DFT results

C on N's site next to a vacancy of O in Si2N2O (Cmc21) (charge 0, spin 1/2, about C1 symmetry, nucleus: Si with 3 N at 1.74 to 1.76 Å, 3.9 Å from the atom with the most spin) was studied in DD-PBE0 on HSE06 geometries (remark: the isotropic part lacks core polarization), where its isotropic hyperfine constant a(²⁹Si) equals -32.8 MHz and its anisotropic ²⁹Si hyperfine constant b (A∥ = a + 2b) equals -2.63 MHz.

Within RPBE, an asymmetric Σ3 (55-1)//(117) tilt boundary about [1-10] in BCC Mo (remark: not checked against measurements) is found to have a work of separation of the interface of 4.34 J/m^2.

Within r²SCAN on r²SCAN+rVV10 geometries, reacted Sn(NMe2)4 (split into C6H18N3Sn (on Rh) and C2H6N (on Rh)) on bare Rh(111) (coverage 1.01 per nm²) (remark: other products may be lower) is found to have an electron work function (EWF) with adsorbate of 3.36 eV.

the sublimation 1/2 Ga2(C6H12NO)2(Me)4(s) → GaC8H18NO(g) (C6H12NO has SMILES CC([O-])=NC(C)(C)C) (molecular crystal, space group P-1, hypothetical packing copied from the Al analogue) was studied in PBE0-D4//rev-vdW-DF2 (remark: the same calculation in rev-vdW-DF2 missed its lab check on differences between like compounds; a free molecule has an imaginary mode), where its sublimation energy at 0 K without ZPE equals 78.7 kJ/mol and its heat of sublimation at 298 K equals 73.5 kJ/mol.

Within harmonic transition-state theory on RPBE//rev-vdW-DF2, splitting of chemisorbed SiH2Cl2 into adsorbed SiHCl2 and a hydrogen adatom on Si-terminated NbSi2(10-12) is found to have a log₁₀ of the forward rate constant kf (s⁻¹) at 200 °C of 13.0, a log₁₀ of the forward rate constant kf (s⁻¹) at 300 °C of 13.1, a log₁₀ of the forward rate constant kf (s⁻¹) at 400 °C of 13.1, a log10 of the site-normalized backward rate constant in s⁻¹ at unit coverages, 300 °C of 9.3 and a log10 of the reactive sticking probability at 300 °C of -3.7.

Within r2SCAN, a free-standing 0.59 nm diameter [001] nanowire of IrSi (Pnma) (12 atoms per repeat, as Ir6Si6) (remark: this method missed its lab check on elements' work functions; partly reconstructed from the ideal cut; magnetic here, unlike the bulk, perhaps spuriously) is found to have a Φ of 4.66 eV.

rutile-type TiO2 with 2 substitutional Sc on the Ti sublattice and 1 vacancy on the O sublattice per 8-formula-unit cell ((101) film with in-plane lattice fixed to MoO2, most favorable arrangement found, P1 symmetry, in the ideal rutile frame, one domain, fixed-cell response at 0 K) was studied in r²SCAN+rVV10 with PBEsol's Born charges and ε∞ (remark: this method missed its lab check; undoped rutile TiO2 comes out much too soft), where its average static dielectric constant equals 43.4, its static out-of-plane permittivity equals 37.5, its a-axis static dielectric constant equals 43.6, its static permittivity εb equals 47.6 and its c-axis static dielectric constant equals 39.2.

Within rev-vdW-DF2, the reaction Pt(cyclo[CCHCHCHCH])(CH3)3* → Pt(CH3)3* + cyclo[CCHCHCHCH]* on Si-terminated PtSi(011) (axes b < a < c) (remark: this method puts whole depositions too far uphill) is found to have a ΔE of reaction with adsorbates at infinite separation of -0.49 eV.

Within r²SCAN ΔSCF on r²SCAN+rVV10 geometries, a C atom (in C2H5Zn; bonded to 2 H, C and Zn) of reacted ZnEt2 (split into C2H5Zn (on O) and C2H5 (on Al)) on non-crystalline Al2O3 carrying 7.2 OH per nm² of surface (0.45 nm⁻² coverage) (remark: its lab check passed, but had no case like this; one small patch, and a learned potential made the glass; the surface is metastable, as it has a lower form; other products may be lower) is found to have a C 1s binding energy (referenced to the vacuum level of the adsorbate-free surface, calibrated to one measured line) of 288.49 eV.

Within optB88-vdW//r²SCAN+rVV10, the reaction N-[C2H6ClSi]* + MoCl5 → N-MoCl4* + [C2H6ClSi]Cl at a full inhibitor layer of dichlorodimethylsilane (bound by SiMe2Cl2 + H* → SiC2H6Cl* + HCl; 2.6 per nm²) on amorphous Si3N4 with 4.3 NH2 and 4.3 NH per 100 Å² of surface (slab cell with a surface area of 1.16 nm²) (remark: not checked against measurements; from a constrained structure, not a true saddle; its edge-sharing tetrahedra may be unusually reactive; one patch of a glass that a learned potential made; the slab has a lower form) is found to have an apparent activation energy relative to the separated reactants of 2.95 eV.

the reaction SiHF* → SiH* + F* on Si-terminated C54-TiSi2(111) was studied in optB88-vdW//rev-vdW-DF2 (remark: the same calculation in rev-vdW-DF2 missed its lab check; the surface itself rearranges), where its activation energy from the adsorbed reactant equals 0.80 eV.

Within r2SCAN, the Frank partial bounding an intrinsic stacking fault in silicon carbide (F-43m, No. 216) (b = 1/3⟨111⟩, ξ = ⟨110⟩, SF plane (111), best core geometry from the search, dipole configuration under periodic boundary conditions, core spacing 13 Å) (remark: the same calculation in HSE06 missed its lab check; the cell has little or no gap, so it may not be converged; bands overlap or are partly filled) is found to have a highest occupied electronic state of the two cores, referenced to the bulk valence band edge (bulk Eg = 1.72 eV) of 1.76 eV and a lowest unoccupied state above the bulk valence band maximum, over both dislocation cores, for a bulk band gap of 1.72 eV of 1.76 eV.